Simulation summary

| Crystal | Symmetry | Case | Theory | Result |
|---|---|---|---|---|
| Cd1 Mg4 O5 | I-4m2, no. 119 | - | r²SCAN | mean electron effective mass 0.41 m_e |
| O8 Ta1 Ti1 Zr2 | C2/m, no. 12 | - | MACE-MPA-0 (machine-learned potential) | bulk modulus 199 GPa |
| Bi1 Cu2 Ga1 Se4 | I-4, no. 82 | - | HSEsol | calculated band gap 1.3 eV |
| cubic Ba2BiTaO6 | Fm-3m, no. 225 | uniaxial strain ∥ [111]: +1% | r²SCAN | energy relative to the unstrained cell 0.567 meV/atom; uniaxial stress, positive in tension 1.106 GPa |